Calculated properties

## HfO2 (Pca21), Sr on Hf's site next to Ta on Hf's site, charge -2, spin 1/2, about C1 symmetry, nucleus: Ta with 7 O at 1.90 to 2.30 Å, part of the defect and with the most spin
DD-PBE0 on HSE06 geometries results
remark: transition-metal guests' couplings missed their lab check; the electron may be partly the host's own; the orbital term is left out, and may be large; the isotropic part lacks core polarization
dipolar hyperfine coupling constant of ¹⁸¹Ta (T in A∥ = a<sub>iso</sub> + 2T): -74.5 MHz